## Co(0001) (clean surface), surface Co atom (bonded to 9 Co, and to Mo of the adsorbate; level with the adsorbate-free surface's top heavy atom; one of 2 alike) beside the adsorbed product of the step MoCl3* → MoCl2* + Cl* (earlier: MoCl5 dissociates at its bond to Cl, then the fragment gives Cl to the face), surface coverage 1.19 nm⁻²
PBEsol ΔSCF on r2SCAN+rVV10 geometries results
remark: its lab check passed, but had no case like this; its calibration, in a metal, may not carry over; the product may have lower forms; about the mean of a spin-split line
core-level Co 2p3/2 binding energy (from the Fermi level, calibrated to one measured line): 778.67 eV